Simulation summary

CH3 adsorbed on Al-terminated RuAl(100) precovered with 1.9 dmbd per nm² (1.61 nm² cell, dmbd: 2,3-dimethylbutadiene) was studied in r2SCAN+rVV10//rev-vdW-DF2 (remark: the same calculation in rev-vdW-DF2 missed its lab check on clean surfaces), where its adsorption energy (negative if bound) equals -2.10 eV.
Within RPBE-D3//r2SCAN+rVV10, SiF4 on bare wurtzite-structured ZnO(10-10) (associative (non-dissociative) adsorption at 0.75 nm⁻²) (remark: not checked against measurements) is found to have an adsorption energy (negative if bound) of -1.46 eV.
HBr adsorbed on Mo(321) precovered with 7.2 Br per nm² (1.11 nm² cell) was studied in RPBE//rev-vdW-DF2 (remark: the same calculation in rev-vdW-DF2 missed its lab check on clean surfaces), where its adsorption energy (negative if bound) equals 0.47 eV and its change in adsorption energy from the clean surface (positive if weaker) equals 0.59 eV.
hexafluoroacetylacetone (enol) adsorbed on fluorinated monoclinic ZrO2(-111), with 18.0 F per nm² (associative (non-dissociative) adsorption at 0.75 nm⁻²) was studied in ωB97M-V//r2SCAN+rVV10 (remark: not checked against measurements; the surface is metastable, as it has a lower form; a bond of the surface opens), where its adsorption energy (negative if bound) equals -1.07 eV.
Within rev-vdW-DF2, atomic Cl adsorbate on Si-terminated PtSi(011), indexed with b < a < c, with a preadsorbed Pt density of 10.1 per nm² (1.58 nm² surface supercell) (remark: this method missed its lab check on clean surfaces; the surface itself rearranges; an adsorbed state may be short-lived) is found to have an adsorption energy (negative if bound) of -3.32 eV and a change in adsorption energy from the clean surface (positive if weaker) of 0.50 eV.
Within RPBE//rev-vdW-DF2, RuCl2(CO)3 adsorbed on Ru(0001) precovered with 13.2 Al per nm² (1.59 nm² cell) (remark: the same calculation in rev-vdW-DF2 missed its lab check on clean surfaces; an adsorbed state may be short-lived; it may split as it lands; the search may have missed a lower arrangement of the layer) is found to have an adsorption energy (negative if bound) of -2.13 eV.
SiH2I2 adsorbed on bare hexagonal La2O3(0001) (coverage 0.83 per nm², intact) was studied in rev-vdW-DF2//r2SCAN+rVV10 (remark: not checked against measurements; at best metastable, as a reacted form is lower in r2SCAN+rVV10), where its adsorption energy (negative if bound) equals -1.14 eV.
SiH4 on Si-terminated tetragonal MoSi2(112) in the presence of preadsorbed fluorine (9.7 × 10¹⁴ atoms/cm²) (1.24 nm² surface supercell) was studied in optB88-vdW//rev-vdW-DF2 (remark: the same calculation in rev-vdW-DF2 missed its lab check on clean surfaces; the surface itself rearranges; may include a further rebuilding of the surface), where its adsorption energy (negative if bound) equals -0.40 eV and its change in adsorption energy from the clean surface (positive if weaker) equals -0.12 eV.
Within r2SCAN+rVV10//rev-vdW-DF2, H2 on Rh(211) with 7.5 preadsorbed O atoms per nm² (1.07 nm² surface supercell) (remark: the same calculation in rev-vdW-DF2 missed its lab check on clean surfaces; the slab's lower magnetic state isn't used) is found to have an adsorption energy (negative if bound) of -0.51 eV.
NH3(ads) on Ir(211) with an initial EtCp coverage of 1.6 per nm² (1.82 nm² surface supercell) was studied in RPBE//rev-vdW-DF2 (remark: the same calculation in rev-vdW-DF2 missed its lab check on clean surfaces), where its adsorption energy (negative if bound) equals -0.57 eV.
Within HSE06-D3//r2SCAN+rVV10, dicobalt hexacarbonyl tert-butylacetylene adsorbed on a free monolayer of WS2 (coverage 0.72 per nm², intact) (remark: not checked against measurements) is found to have an adsorption energy (negative if bound) of -1.18 eV.
Al(CH3)3* on Al/Ni-terminated NiAl(110) with 3.0 EtCp/nm² (1.64 nm² surface supercell) was studied in r2SCAN+rVV10//rev-vdW-DF2 (remark: the same calculation in rev-vdW-DF2 missed its lab check on clean surfaces; it may split as it lands), where its adsorption energy (negative if bound) equals -0.96 eV.
Within rev-vdW-DF2, SiH2Cl2 adsorbed on Si-terminated MnP-type RhSi(011) (axes b < a < c) precovered with 4.4 CH2CHCH2 per nm² (1.58 nm² surface supercell) (remark: this method missed its lab check on clean surfaces) is found to have an adsorption energy (negative if bound) of -0.37 eV.
Within optB88-vdW//rev-vdW-DF2, cyclic surface species [CH2CH2CH2CH2CH2] on the Si termination of Mo5Si3(110) (remark: the same calculation in rev-vdW-DF2 missed its lab check) is found to have an adsorption energy (negative if bound) of -0.55 eV and a formation energy (against CH4(g) and H2(g)) of 2.92 eV.
SiCl3OH on Si-terminated tetragonal WSi2(112) in the presence of preadsorbed oxygen (12.9 × 10¹⁴ atoms/cm²) (1.24 nm² surface supercell) was studied in r2SCAN+rVV10//rev-vdW-DF2 (remark: the same calculation in rev-vdW-DF2 missed its lab check on clean surfaces; the surface itself rearranges; it may split as it lands; may include a further rebuilding of the surface), where its adsorption energy (negative if bound) equals -1.16 eV.
OH/GaAs(100)(2×2) with As–S dimer termination (associative (non-dissociative) adsorption at 0.78 nm⁻²) was studied in HSE06-D3//r2SCAN+rVV10 (remark: not checked against measurements; the program warned about an electronic state; a self-trapped state could be lower; the gap nearly closes, so it's sensitive to the cell and method; a bond of the surface opens), where its adsorption energy (negative if bound) equals -1.81 eV.